Calculated properties

| compound | case | method | remark | ΔBE(Co 2p3/2) vs. the substrate peak [eV] | initial-state Co 2p3/2 chemical shift referenced to the substrate signal [eV] | final-state relaxation term in BE(Co 2p3/2) − BE(substrate Co 2p3/2) [eV] |
|---|---|---|---|---|---|---|
| adsorbate-free Co(0001) | surface Co atom (bonded to 9 Co, and to O of the adsorbate; 0.1 Å above the adsorbate-free surface's top heavy atom; one of 3 alike) beside reacted MoO2Cl2 (split into ClMoO2 (on Co) and Cl (on Co)), surface coverage 1.19 nm⁻² | r2SCAN ΔSCF on r2SCAN+rVV10 geometries | its lab check passed, but had no case like this; other products may be lower; about the mean of a spin-split line | -0.15 | -0.15 | 0.00 |